First-principles data

4H-silicon carbide, B–Mg defect pair (BSi–MgSi), on the quasi-cubic site of Si and the quasi-cubic site of Si, net spin 1 μB at charge -2 and 0 μB at charge -3, in a metastable form at charge -3 | HISS (remark: the pair isn't bound at some charges; such values missed their lab check) | 0 K emission peak width (FWHM) for capture of a CBM electron by the -2 charge state: 0.48 eV | PL FWHM (0 K, hole capture, initial charge -3): 0.46 eV
baddeleyite-type hafnium oxide, Si–W defect pair (SiHf–WHf), net spin 2 μB at charge 0 and 1 μB at charge -1, in a metastable form at charge -1 | HISS (remark: the host also self-traps holes; such values missed their lab check) | PL FWHM (0 K, hole capture, initial charge -1): 0.50 eV